Calculated properties

optB86b-vdW run on HfSnCl2F4 [Cm, #8] finished: average volume per atom = 19.4 A^3/atom